First-principles data

| Formula | Case | Method | Remark | Result |
|---|---|---|---|---|
| interstitial F in amorphous In-Zn oxide (In:Zn = 1:5) | at a site where it rests at charge -1 as a fluoride ion, with F bonded to Zn at 1.99 Å, Zn at 2.15 Å, Zn at 2.15 Å, Fermi level at the conduction band minimum, against ½F2 | DFT-HSE06 | a learned potential made the glass; not checked against measurements; one site in one model | E^f (q = -1) -2.73 eV |
| HCOO adsorbed on Pt(111) | - | rev-vdW-DF2 | this method missed its lab check | ΔE_form with H2O, CH4 and H2 gases as the energy reference 1.70 eV |
| (N2)_i in amorphous In–Ga–Zn–O (In:Ga:Zn = 2:1:3) | for EF at the CB minimum and a reservoir of N2 gas, at the edge of a void where it settles at charge 0 as undissociated N2, one N having zero metal coordination and its partner attached to Zn at 2.48 Å | HISS | a learned potential made the glass; not checked against measurements; without dispersion; one site in one model | E^f (q = 0) 1.46 eV |
| CH2CH adsorbed on the Co/Si termination of CoSi2(110) | - | r²SCAN+rVV10//rev-vdW-DF2 | the same calculation in rev-vdW-DF2 missed its lab check | formation energy (reference species: CH4(g), H2(g)) 1.59 eV |
| Cl on O's site in amorphous In-Ga-Zn oxide (In:Ga:Zn = 1:3:2) | at an O site originally bonded to Ga at 1.79 Å, Zn at 1.94 Å, Zn at 2.10 Å, In at 2.41 Å, Fermi level at the conduction band minimum, against ½Cl2 and ½O2 | HSE06 (relaxed in HSE06) | a learned potential made the glass; not checked against measurements; one site in one model | E^f (q = +1) 2.58 eV |
| CCHCHCHC adsorbed on Al-terminated γ-TiAl(110) | - | optB88-vdW//rev-vdW-DF2 | the same calculation in rev-vdW-DF2 missed its lab check | formation energy (reference species: CH4(g), H2(g)) 4.77 eV |
| O_i in low-density a-InGaZnO4 (ρ = 5.24 g/cm³) | at a site where it rests at charge 0 as a peroxide ion, with O bonded to Ga at 1.93 Å, In at 2.28 Å, and O bonded to Zn at 1.96 Å, In at 2.22 Å, Fermi level at the conduction band minimum, against ½O2 | HSE06 (relaxed in HSE06) | a learned potential made the glass; not checked against measurements, and a related check on crystals missed; one site in one model; a lower form of another sort isn't counted | E^f (q = -1) 0.51 eV |
| Ru(C2H4)Cp(CO)2 adsorbed on Ru(10-15) | - | optB88-vdW//rev-vdW-DF2 | the same calculation in rev-vdW-DF2 missed its lab check; some starts fell apart, so it may be short-lived | E_f (vs. Ru(s), CH4(g), H2O(g), H2(g)) 6.94 eV |